When undoped BaSi2 (phase not stated) is measured, the band gap is 1.3 eV (indirect, approximate). Calculations on substitutional sodium on the barium site in BaSi2 (P4332) (1 of 8 replaced) with DFT-HSE06 yield a theoretical widest gap near the Fermi level of 0.318 eV and a theoretical gap between filled and empty levels of 0.000 eV. Calculations on the (001) face of Hf5Ru6Sn (Immm) (20.4 Å thick layer) with N12 (remark: doubtful: it includes the strain energy of another functional's geometry) yield a surface energy of 2.73 J/m². With vdW-DF3-opt1, we obtain for a neutral Au-on-Ta antisite in Ta2Pd9Au (P4/mmm) (24-atom cell, from the pure elements) (remark: doubtful: it includes the strain energy of another functional's geometry) a formation energy of 2.00 eV. Calculations on the (010) face of In2Al3As5 (Cm) (6.2 Å thick layer) with r2SCAN+rVV10 yield a surface energy of 0.88 J/m².